When Rb4Sn9 (I4mm) is calculated with DFT (PBE), the ΔEf is -0.2 eV per atom.